Computed values

A (001) slab of gamma-AlLiO2 (7.8 Å film) was studied in GGA-PBEsol, where its calculated Eg^dir equals 3.785 eV.